InGaZnO4 in the amorphous phase, In atom (with a share of the trapped electrons; neighbours O at 2.08, 2.21, 2.29 and 2.58 Å; nearest metal Ga at 2.59 Å; 3.55 Å from the defect) at interstitial H (charge -1; as a hydroxyl; nearest metals Zn at 2.4 Å, Zn at 2.5 Å, Ga at 2.5 Å, Ga at 2.5 Å and In at 2.8 Å) | r2SCAN meta-GGA (remark: a learned potential made the glass; metals trap two of the electrons, and in HSE06 such forms are almost never as stable as charge +1) | number of s electrons gained within the atom's sphere on introducing the defect: 0.21